Calculated properties

formula	symmetry	method	result
potassium chromium plutonium sulfide K2Cr2PuS6	No. 12	DFT-r2SCAN	abs(m_spin) on Cr (SOC) 2.78 Bohr magnetons; abs(m_spin) on Pu (SOC) 3.97 Bohr magnetons; net spin magnetisation including spin-orbit coupling 9.84 μB per formula unit
Ga2PaBr6	R-3	r2SCAN+rVV10	abs(m_spin) on Pa (SOC) 0.88 Bohr magnetons; net spin magnetisation including spin-orbit coupling 0.94 μB per formula unit
barium zinc tungsten oxide Ba3ZnW2O9	No. 5	r2SCAN+U	abs(m_spin) on W (SOC) 0.38 Bohr magnetons
CaAlTeO6	No. 163	DFT-r2SCAN	abs(m_spin) on O (SOC) 0.15 Bohr magnetons; net spin magnetisation including spin-orbit coupling 1.00 μB per formula unit
gold neptunium iodide AuNpI6	No. 12	r2SCAN+rVV10	abs(m_spin) on Au (SOC) 0.25 Bohr magnetons; abs(m_spin) on Np (SOC) 2.98 Bohr magnetons; net spin magnetisation including spin-orbit coupling 2.03 μB per formula unit
yttrium chromium neptunium oxide YCrNpO6	No. 163	r2SCAN+U	abs(m_spin) on Cr (SOC) 2.37 Bohr magnetons; abs(m_spin) on Np (SOC) 1.09 Bohr magnetons; net spin magnetisation including spin-orbit coupling 3.94 μB per formula unit
cesium bismuth uranium sulfide Cs2Bi2US6	No. 12	r2SCAN+rVV10	abs(m_spin) on U (SOC) 1.77 Bohr magnetons
potassium actinium plutonium selenide K3Ac3PuSe8	No. 166	r2SCAN+rVV10	abs(m_spin) on Pu (SOC) 3.99 Bohr magnetons
K2PbCrCl6	P-1	r2SCAN+U+rVV10	abs(m_spin) on Cr (SOC) 3.42 Bohr magnetons
mercury gallium fluoride HgGaF6	No. 2	DFT-r2SCAN	abs(m_spin) on Hg (SOC) 0.33 Bohr magnetons; net spin magnetisation including spin-orbit coupling 0.96 μB per formula unit
hafnium manganese aluminum carbide Hf2Mn4Al3C3	No. 15	DFT-r2SCAN	abs(m_spin) on Mn (SOC) 2.20 Bohr magnetons; net spin magnetisation including spin-orbit coupling 0.06 μB per formula unit
lithium cerium yttrium telluride Li2CeYTe4	No. 10	r2SCAN+rVV10	abs(m_spin) on Ce (SOC) 1.03 Bohr magnetons